Within r2SCAN+rVV10, CsKIn2F6 (Cm) is found to have a mean atomic volume of 19.3 Å3/atom.